First-principles data

Q: What does r2SCAN give for Mn migration by the vacancy mechanism in Mo3Al in Pm-3n (on Mo's site, paired with a vacancy of Mo)?
A: The net atomic charge of Mn from Bader analysis, lowest-energy state is 0.20 e, the local magnetic moment on Mn in the most stable configuration is 3.46 μB, the relaxation volume Ω_rel of the lowest-energy state is -4.3 Å³, the nearest manganese-molybdenum separation in the lowest-energy state is 2.59 Å and the nearest manganese-aluminum separation in the lowest-energy state is 2.67 Å.

Task: estimate the r2SCAN result for cleavage fracture on a (001) plane decorated with Mn_Mo substitutional defects in MoSi₂ in I4/mmm (C11b structure, 2.44 Mn per nm² or 1 per 4 primitive cells of the plane, neutral cell, cut between atomic planes 1.33 Å apart, with Si outermost on both sides, with Mn on the relaxed surface after cleaving).
Answer: Mn Bader charge -0.02 e, closest Mn-Si contact 2.367 Å, height h_Mn above the highest host surface atom -1.41 Å and local magnetic moment on Mn 1.51 μB